Computed values

According to PBEsol, cubic BiBaK in F-43m, #216 (remark: doubtful) has a hole eff. mass (directional harmonic avg.) of 0.983 m_e.
According to TASK, Hg2SeS in C2/m has a hole eff. mass (directional harmonic avg.) of 0.458 m_e.
At the r2SCAN+D3(BJ) level, monoclinic Hg₂At₃Br in Cm, #8 (remark: doubtful) shows a hole eff. mass (directional harmonic avg.) of 1.244 m_e.
According to r2SCAN, orthorhombic ordered CsCl₀.₂I₀.₈ in Immm, #71 (remark: doubtful) has a hole eff. mass (directional harmonic avg.) of 1.588 m_e.
According to HISS, orthorhombic V₆PbBa₂O₁₈ in C222, #21 (remark: doubtful) has a hole eff. mass (directional harmonic avg.) of 5.762 m_e.
At the r2SCAN+rVV10 level, rhombohedral ZrMnF₆ in R-3, #148 (remark: doubtful) shows a hole eff. mass (directional harmonic avg.) of 1.886 m_e.
According to AM05, YScAlN3 in P3m1 (remark: doubtful: the gap is so narrow that the bands may be inverted) has a hole eff. mass (directional harmonic avg.) of 0.410 m_e.
According to r2SCAN, monoclinic H₂Ba₂SOI₂ in Cm, #8 (remark: doubtful) has a hole eff. mass (directional harmonic avg.) of 3.443 m_e.
According to PBEsol, Ca4MgS5 in Immm has a hole eff. mass (directional harmonic avg.) of 0.485 m_e, a Voigt–Reuss–Hill shear modulus of 42.42 GPa, a VRH Young's modulus of 104.2 GPa, a Poisson's ratio (Voigt–Reuss–Hill average) of 0.228, an isotropic aggregate V_P of 6.708 km s⁻¹ and a v_t (polycrystal) of 3.980 km s⁻¹.
At the r2SCAN level, orthorhombic ordered Mg₀.₂Cd₀.₄Hg₀.₄S in Imm2, #44 shows a hole eff. mass (directional harmonic avg.) of 0.362 m_e.
At the r2SCAN level, monoclinic ordered Na₀.₅Li₀.₅ZnI₃ in Cm, #8 (remark: doubtful) shows a hole eff. mass (directional harmonic avg.) of 0.855 m_e.
At the TASK level, monoclinic ordered Sn₀.₂Si₀.₄Ge₀.₄ in Cm, #8 shows a hole eff. mass (directional harmonic avg.) of 0.135 m_e.